Calculations on a Ga atom (bonded to 4 O at 1.76 to 2.08 Å) in low-density amorphous InGaZnO₄ (5.24 g/cm³) (sample 3, generated by quenching, no defect introduced) with DFT (r2SCAN) (remark: such values missed their lab check; a learned potential made the glass) yield a ⁷¹Ga quadrupole coupling constant (C_Q) of 37.2 MHz and an electric-field-gradient (EFG) asymmetry η of 0.67.